Computed values

At the DFT (r2SCAN) level, the YRu3B2(20-21) surface in P6/mmm, No. 191 shows an E_vac − EF of 3.92 eV.

At the DFT (r2SCAN) level, the (112) surface of Mg5NiPt6 in Immm shows an E_vac − EF of 4.19 eV.

According to DFT (r2SCAN), the SrAg4Ge2(041) surface in Cmmm, No. 65 has an E_vac − EF of 3.75 eV.

At the DFT (PBEsol) level, the (201) surface of Ti3Si in P42/n shows an E_vac − EF of 3.69 eV.

At the DFT (r2SCAN) level, the Y3HgS(101) surface in Pnma, No. 62 shows an E_vac − EF of 3.15 eV.

At the DFT (r2SCAN) level, the KNi2Ga9(10-11) surface in P6/mmm, No. 191 (non-spin-polarized) shows an E_vac − EF of 3.65 eV.

According to DFT (r2SCAN), the (110) surface of MnCo5Al4 in P4/mmm has an E_vac − EF of 4.92 eV.

At the r²SCAN+rVV10 level, the (110) surface of BaInAs in P4/nmm shows an E_vac − EF of 3.72 eV.

At the DFT (r2SCAN) level, the Zr8O3N(100) surface in P2/m, No. 10 shows an E_vac − EF of 4.16 eV.

At the DFT (r2SCAN) level, the TbCd3(0001) surface in P63/mmc, No. 194 shows an E_vac − EF of 3.80 eV.

According to DFT (r2SCAN), the (110) surface of L12 Ni3Pt in Pm-3m has an E_vac − EF of 4.58 eV.

At the DFT (r2SCAN) level, the (211) surface of Nb4NiGe in P4/mcc (no spin) shows an E_vac − EF of 4.25 eV.